DFT results

Q: What does the free ion's multiplets give for Eu2SiSe4 [P21]?
A: The free-ion μ_eff of the f ion at 300 K is 7.9 Bohr magnetons.

Task: estimate the the free ion's multiplets result for orthorhombic ytterbium oxychloride [Pmmn].
Answer: free-ion μ_eff of the f ion at 300 K 4.5 Bohr magnetons